optB88-vdW gives Ba$_{3}$Br$_{5}$Cl (space group #38) a ΔH$_{mix}$ relative to BaBr$_{2}$ (P$\bar{6}$2m) and BaCl$_{2}$ (P$\bar{6}$2m) of 22.21 meV atom⁻¹.

revPBE0 gives Ba$_{3}$Br$_{2}$Cl$_{4}$ (space group #38) (remark: doubtful: it includes the strain energy of another functional's geometry) a ΔH$_{mix}$ relative to BaBr$_{2}$ (P$\bar{6}$2m) and BaCl$_{2}$ (P$\bar{6}$2m) of 27.65 meV atom⁻¹.